First-principles data

Calculations on an In atom (bonded to 5 O; to 6 O without the defect; 2.82 Å from the defect) at an O vacancy (charge +2; the missing O was bonded to 2 In and 1 Ga; nearest metals Ga at 2.1 Å, In at 2.4 Å, In at 2.8 Å, Ga at 3.5 Å and In at 3.8 Å) in amorphous InGaZnO4 (cooled at 270 K/ps) with LAK on r²SCAN geometries (remark: such values missed their lab check, which had only other elements; a learned potential made the glass; includes a lasting rearrangement of the glass) yield a ¹¹⁵In C_Q of -177 MHz.
With LAK on r²SCAN geometries, we obtain for an In atom (bonded to 6 O at 2.14 to 2.27 Å) in amorphous 1:4:1 indium-gallium-zinc oxide (quenched structure 1, no defects) (remark: such values missed their lab check, which had only other elements; a learned potential made the glass) a ¹¹⁵In C_Q of 92 MHz.
With LAK on r²SCAN geometries, we obtain for an In atom (bonded to 6 O; 2.78 Å from the defect) at interstitial H (charge -1; as H on metal; nearest metals In at 1.8 Å, Ga at 1.9 Å, In at 2.8 Å, In at 3.0 Å and In at 3.2 Å) in amorphous 3:1:1 indium-gallium-zinc oxide (remark: such values missed their lab check, which had only other elements; a learned potential made the glass; usually not the lowest form at this charge) a ¹¹⁵In C_Q of -255 MHz.
Calculations on an In atom (bonded to 6 O; to 5 O without the defect; 2.67 Å from the defect) at interstitial H (charge +1; as a hydroxyl; nearest metals In at 2.6 Å, In at 2.7 Å, In at 2.8 Å, In at 2.9 Å and In at 3.0 Å) in amorphous ternary oxide containing indium and gallium in a mole ratio of 3 to 1 with LAK on r²SCAN geometries (remark: such values missed their lab check, which had only other elements; a learned potential made the glass; includes a lasting rearrangement of the glass) yield a ¹¹⁵In C_Q of -182 MHz.